Formula	Symmetry	Case	Functional	Remark	Result	lab value
ZnTaNO2	I4/mcm	-	r2SCAN+D3(BJ)	-	formation energy per atom -1.59 eV/atom	-
NbPtCu	P-6m2	-	DFT (r2SCAN)	-	room-temperature resistivity 24.6 μΩ·cm	-
L12 FePd3	-	-	rev-vdW-DF2	-	N(E) within ~0.2 eV of E_F 1.027 states/eV per atom; Fermi velocity averaged over the Fermi surface 2.756 10⁵ m/s; spin polarisation in the vicinity of the Fermi level -54.41 %; largest single-site spin moment (m_max) 3.235 Bohr magnetons	ordered moment 2.73 μB (AuCu3 type, for Fe, literature value, atomic order possibly incomplete)
SnGe4C	Imm2	at 3 GPa	SevenNet-l3i5 (machine-learned potential)	-	lowest optical-branch frequency at the BZ center (negative for an imaginary mode) 48.28 cm^-1	-
Sr2LiO2Br	R-3m	-	DFT (r2SCAN)	-	cell volume per atom 22.0 A^3/atom	-
TaPd2	Immm	under uniaxial strain of -2.25% in the [001] direction, other dimensions fixed	hybrid DFT (HSE06)	-	N(E) within ~0.2 eV of E_F 0.438 states/eV per atom; Fermi velocity averaged over the Fermi surface 6.173 10⁵ m/s; E_strain 9.599 meV atom⁻¹; axial stress under uniaxial loading (tensile positive) -9.089 GPa	-
2H-ScCuO2	-	shear strain of +1.12% between the [0001] and [11-20] directions	DFT (PBEsol)	-	lowest optical-branch frequency at the BZ center (negative for an imaginary mode) 50.96 cm^-1	-
Sc2O2Se	P-3m1	-3% uniaxial strain along [0001], other dimensions held	SevenNet-l3i5 (machine-learned potential)	without LO-TO splitting	highest Γ-point phonon frequency 501 cm^-1	-
AgIn2AsS2	I-4m2	at 1 GPa	DFT (r2SCAN)	-	cell volume per atom 25.5 A^3/atom	-
Ca2Br7Cl	P1	-	DFT (r2SCAN)	-	reciprocal of the direction-averaged inverse hole effective mass 1.520 m_e; maximum phonon frequency at Γ (simulation cell) 292.0 cm^-1; formation energy referenced to the P-1 phases of CaCl4 and CaBr4 25.68 meV atom⁻¹	-
Sn4TiS4Se6	P3m1	biaxially strained by +2.25% in the (0001) plane	vdW-DF3-opt1	-	E_strain 8.860 meV atom⁻¹; average in-plane stress (σ_xx + σ_yy)/2 (tensile > 0) 2.625 GPa	-
Lu2AlGaN4	C2/m	-	hybrid DFT (HSE06)	-	computed smallest valence-to-conduction band gap at the same k-point 2.867 eV	-
LaY2Tl3Se6	C2/m	-	DFT (r2SCAN)	-	reciprocal of the direction-averaged inverse hole effective mass 0.305 m_e; maximum phonon frequency at Γ (simulation cell) 183.1 cm^-1; formation energy referenced to the R-3m phases of LaTlSe2 and YTlSe2 4.642 meV atom⁻¹	-
Cu2ZnSnS4 (copper zinc tin sulfide)	I-4	biaxially strained by +2.4% in the (001) plane, cell otherwise fixed	BEEF-vdW	-	E_strain 9.267 meV atom⁻¹; average in-plane stress (σ_xx + σ_yy)/2 (tensile > 0) 2.930 GPa	-
Al2PSb	Pmc21	-0.5% biaxial strain in the (001) plane	DFT-LDA	-	computed smallest valence-to-conduction band gap at the same k-point 0.793 eV	-
SiSSe	Cc	-	MS1	-	formation energy per atom -0.54 eV/atom	-
Zr4InSnN2	P-6m2	-	hybrid DFT (HSE06)	-	bulk modulus K 149 GPa	-
Na2YAgI2Br4	P1	-	SOGGA	-	maximum phonon frequency at Γ (simulation cell) 203.4 cm^-1	-
TiVGe	P4/nmm	+1.2% shear strain between [001] and [110]	DFT (r2SCAN)	-	mean NN distance 2.567 angstrom; minimum first-shell distance around V 2.519 angstrom; maximum distance from V to its first-shell neighbors 2.583 angstrom	-
Na2MnSnS4	I-4	-	DFT (PBEsol)	-	formation energy per atom -0.76 eV/atom	-
half-Heusler ZrPdGe	-	-	DFT (PBEsol)	-	lowest optical-branch frequency at the BZ center (negative for an imaginary mode) 188.1 cm^-1; Δn (n_e − n_o) 0.000	-
K2HfWO6	Fm-3m	-	DFT (PBEsol)	-	cell volume per atom 12.9 A^3/atom	-
PbAs2S4	R-3m	-	rVV10	-	lowest optical-branch frequency at the BZ center (negative for an imaginary mode) -52.22 cm^-1	-
KBeSb	P-6m2	-	vdW-DF2	-	formation energy per atom -0.31 eV/atom	-